Simulation summary

## tetragonal La2MgNi2 (P4/mbm, no. 127)
r²SCAN results
bulk modulus B0: 57 GPa

## YMg2Au (Cmcm), (130) surface
r²SCAN results
work function φ: 3.62 eV